At the DFT (PBEsol) level, Nb substituting for Mo in W3Mo (C2/m) (1 in 8) shows a density of states within about 0.4 eV of the Fermi level of 0.506 states/eV per atom.
At the HSE06 hybrid DFT level, the Be1 F3 Rb1(001) surface (P2_12_12_1) (6.3 Å film) shows a calculated band gap of 8.18 eV.
At the HSE03 level, the Co1 La1 Sb2(101) surface (P4/nmm) (4.0 Å film) (remark: doubtful: it includes the strain energy of another functional's geometry) shows a surface energy of 0.77 J/m².
According to PET-MAD-S 1.6 (machine-learned potential), a Se substitutional on S in a sheet of I1 S1 Y1 (1 in 12) has a substitution energy of 0.49 eV.
At the HSE06 hybrid DFT level, the Ca1 Cr1 O3(001) surface (Pnma) (10.5 Å film) (remark: not the ground state; doubtful) shows a calculated band gap of 0.50 eV.
According to DFT-LDA, a (10-10) film of Ca2MgIn6 (about 11 Å thick (on the ordered crystal's own axes), with Al for the outermost In) has a calculated band gap of 0.00 eV.
At the r²SCAN+rVV10 level, the (001) surface of Rb2VSe5 (C2) (4.9 Å film) (remark: not the ground state) shows an electron affinity of 2.81 eV.
At the r2SCAN meta-GGA level, the (0001) surface of Fe6Co (R-3m) (11.3 Å film) (remark: doubtful: it includes the strain energy of another functional's geometry) shows a surface energy of 2.86 J/m².
At the DFT (PBEsol) level, a neutral Zn vacancy in La3ZnO (Imma) (30-atom cell) shows a density of states within about 0.4 eV of the Fermi level of 0.845 states/eV per atom.
According to MS-PBEl, Cd1 Pb1 S4 Sn2 (C2/m) has a mean electron effective mass of 0.29 electron masses.
At the DFT-LDA level, the As1 In3 S2(010) surface (Immm) (11.1 Å film) shows a work function of 4.18 eV.
According to r2SCAN meta-GGA, Gd2B3C2 (Cmmm) has a net magnetic moment of 2.06 μB per atom.
At the BLYP level, the Cr1 W1(001) surface (Imma) (8.5 Å film) (remark: doubtful: it includes the strain energy of another functional's geometry) shows a surface energy of 2.49 J/m².
According to HSE06 hybrid DFT, a Ru substitutional on Co in Al3 Co1 Ti2 (P6_3/mmc) (16.7% Ru) has a density of states within about 0.4 eV of the Fermi level of 0.356 states/eV per atom, a spin polarisation near the Fermi level of 0.68 %, a net spin moment of the cell of 19.08 μB and a largest spin moment on one atom of 1.669 μB.
At the DFT (PBEsol) level, a Rh substitutional on Ir in In1 Ir4 Se8 (I-4m2) (1 in 8) shows a density of states within about 0.4 eV of the Fermi level of 0.472 states/eV per atom.
At the r2SCAN meta-GGA level, the (11-20) surface of Hf4GaSnN2 (P-6m2) (4.8 Å film) shows a mean distance to the nearest neighbour of 2.297 Å, a distance between the film's outermost nuclei of 3.161 Å and a shortest distance between two atoms of 2.059 Å.